B2 CsCl, +1.5% (001) biaxial strain, out-of-plane dimension fixed | PBEsol | average distance from each atom to its closest neighbor: 3.561 Å | shortest Cl–X distance (X in the first shell): 3.561 Å | distance from Cl to its farthest first-shell neighbor: 3.561 Å
NbSe2 in #166, keeping the NbS2 lattice | PBE+D3(BJ) | average distance from each atom to its closest neighbor: 2.560 Å | mean bond length between the Se site and its 3 nearest neighbours: 2.560 Å